DFT results

a single Ir adatom on the Pt(100) surface was studied in transition-state theory on PBEsol with r²SCAN+rVV10's prefactor (remark: the same calculation in r2SCAN+rVV10 missed its lab check on barriers; functionals disagree on its spin; the prefactor is assumed, and may be tenfold off), where its per-path rate constant for adatom exchange with a surface atom at 25 °C equals 2.6e+08 s⁻¹, its per-path rate constant for adatom exchange with a surface atom at 100 °C equals 1.6e+09 s⁻¹, its per-path rate constant for adatom exchange with a surface atom at 250 °C equals 1.3e+10 s⁻¹ and its per-path rate constant for adatom exchange with a surface atom at 400 °C equals 4.2e+10 s⁻¹.

Within transition-state theory on PBEsol with r²SCAN+rVV10's prefactor, a single Co adatom on Au(111) under 1.5% of biaxial tension (remark: not checked against measurements; the prefactor is assumed, and may be tenfold off) is found to have a per-path rate constant for adatom exchange with a surface atom at 25 °C of 3.5 s⁻¹, a per-path rate constant for adatom exchange with a surface atom at 100 °C of 890 s⁻¹, a per-path rate constant for adatom exchange with a surface atom at 250 °C of 480000 s⁻¹ and a per-path rate constant for adatom exchange with a surface atom at 400 °C of 1.6e+07 s⁻¹.

Within transition-state theory on RPBE with PBEsol's prefactor, a single Mo adatom on Ti(0001) under 3% of biaxial tension (remark: not checked against measurements; functionals disagree on its spin; the prefactor is assumed, and may be tenfold off) is found to have a per-path rate constant for adatom exchange with a surface atom at 25 °C of 11000 s⁻¹, a per-path rate constant for adatom exchange with a surface atom at 100 °C of 490000 s⁻¹, a per-path rate constant for adatom exchange with a surface atom at 250 °C of 3.7e+07 s⁻¹ and a per-path rate constant for adatom exchange with a surface atom at 400 °C of 4.1e+08 s⁻¹.

Within transition-state theory on RPBE with r²SCAN+rVV10's prefactor, a single V adatom on Cu(100) (remark: the same calculation in r2SCAN+rVV10 missed its lab check on barriers; the prefactor is assumed, and may be tenfold off) is found to have a per-path rate constant for adatom exchange with a surface atom at 25 °C of 2.8 s⁻¹, a per-path rate constant for adatom exchange with a surface atom at 100 °C of 750 s⁻¹, a per-path rate constant for adatom exchange with a surface atom at 250 °C of 430000 s⁻¹ and a per-path rate constant for adatom exchange with a surface atom at 400 °C of 1.5e+07 s⁻¹.

Within transition-state theory on PBEsol with r²SCAN+rVV10's prefactor, a single Mo adatom on Al(111) with Mg in a quarter of its top layer (remark: not checked against measurements; the adatom is metastable, as it's lower once it enters or rearranges the surface; functionals disagree on its spin; the added element's arrangement is assumed; the prefactor is assumed, and may be tenfold off) is found to have a per-path rate constant for adatom exchange with a surface atom at 25 °C of 160000 s⁻¹, a per-path rate constant for adatom exchange with a surface atom at 100 °C of 4.5e+06 s⁻¹, a per-path rate constant for adatom exchange with a surface atom at 250 °C of 2.1e+08 s⁻¹ and a per-path rate constant for adatom exchange with a surface atom at 400 °C of 1.8e+09 s⁻¹.